As monovacancy near the interface of HfO₂-capped, In-terminated InAs(001), 1.9 Å into the InAs from interface 1, the upper cation-terminated (001) face of InAs against HfO2, at a site bonded to 4 In; TASK (remark: one site in one model; one charge is only metastable; not converged with the cell's size; the same calculation in HSE06 missed its lab check); transition level above valence band of InAs (+3/+1) -0.16 eV; transition level above valence band of InAs (+2/+1) -0.29 eV; transition level above valence band of InAs (+1/0) 0.71 eV